Simulation summary

α-cristobalite SiO2(101) with single silanols (one OH per surface Si) at 4.9 per nm², reaction O-As(OEt)2* + Sb(SiMe3)3 → O-As(OEt)(Sb(SiMe3)2)* + SiMe3(OEt) (ligand swap with a co-reactant; following O-H* + As(OEt)3 → O-As(OEt)2* + EtOH; the grafted As is bonded to one O of the surface), 1.63 nm² slab cell by ωB97M-V//r2SCAN+rVV10 (remark: not checked against measurements) → adsorption energy before reaction (negative if bound) -0.90 eV, E_rxn (separated products vs. separated reactants) -0.78 eV, energy change from the separated reactants to the separated products, at the energetically preferred site found -0.91 eV, pre-desorption reaction energy, from separated reactants to adsorbed products -1.22 eV, desorption energy of the gaseous product 0.44 eV
Ge(111) surface with each topmost Ge atom bonded to one H atom, etch step (*Ge)GeH2Cl + HF(g) → *GeH + GeH2ClF(g) (HF breaking the last Ge-Ge back bond), periodic slab with a lateral area of 1.25 nm² by RPBE//r2SCAN+rVV10 (remark: not checked against measurements) → reactant adsorption energy (negative if bound) -0.10 eV, energy of reaction for infinitely separated reactants and products -0.20 eV, energy change on forming the adsorbed products from the separated reactants -0.08 eV, desorption energy of the gas-phase product -0.12 eV